At the BLYP level, cubic HfMg4GeO8 [F-43m] shows a formation enthalpy of -2.79 eV atom⁻¹.
According to r²SCAN, tetragonal LiO4Cl [I-42m] has a formation enthalpy of -0.63 eV atom⁻¹. Experimentally, LiO4Cl (Pnma) has a formation enthalpy of -380 kJ/mol (single crystal).
According to r²SCAN, tetragonal YMgNO [P4/mmm] has a formation enthalpy of -2.35 eV atom⁻¹.
According to HSE06+D3(BJ), trigonal InGeSbS [P3m1] has a formation enthalpy of -0.26 eV atom⁻¹.
At the BLYP level, MoN2 [Fd-3m] shows a formation enthalpy of -0.28 eV atom⁻¹.
According to GGA-PBEsol, Mo4GaC2As [P-6m2] has a formation enthalpy of -0.17 eV atom⁻¹.
According to HSE, trigonal Ca2AsH [P-3m1] has a formation enthalpy of -0.72 eV atom⁻¹.
At the GGA-PBEsol level, orthorhombic AlInAgZr [Pmmm] shows a formation enthalpy of -0.34 eV atom⁻¹.
According to GGA-PBEsol, orthorhombic Fe6MoCr2Si3 [Immm] has a formation enthalpy of -0.30 eV atom⁻¹.
According to rVV10, Mo2S2SeTe [P3m1] has a formation enthalpy of -0.44 eV atom⁻¹.
At the MACE-MPA-0 (machine-learned potential) level, monoclinic InNaRb2Br4 [P2/m] shows a formation enthalpy of -1.55 eV atom⁻¹.
According to HSE, orthorhombic ZnBa2As2 [Ibam] has a formation enthalpy of -1.12 eV atom⁻¹.
According to r2SCAN+rVV10, trigonal ordered MoS0.5SeTe0.5 [P3m1] has a formation enthalpy of -0.48 eV atom⁻¹.
According to PET-OMat-S (machine-learned potential), rhombohedral SnMnLa2 [R3m] (remark: not the ground state) has a formation enthalpy of -0.20 eV atom⁻¹.
According to AM05, hexagonal AuTi6Te2 [P-62m] has a formation enthalpy of -0.45 eV atom⁻¹.
At the SCAN+rVV10 level, tetragonal Ba4Cl3FAt4 [I-42m] shows a formation enthalpy of -2.68 eV atom⁻¹.